First-principles data

zincblende GaAs (No. 216), Ga-Mg pair (Ga_As–Mg_Ga), charge +3, atom: Ga with 3 As at 2.40 to 2.49 Å and 1 Mg at 2.77 Å, 2.7 Å from the defect | r²SCAN ΔSCF (remark: such values missed their lab check, which had only other elements; one k-point can split like atoms by about 0.3 eV) | initial-state Ga 2p binding-energy shift with respect to the pristine crystal 0.90 eV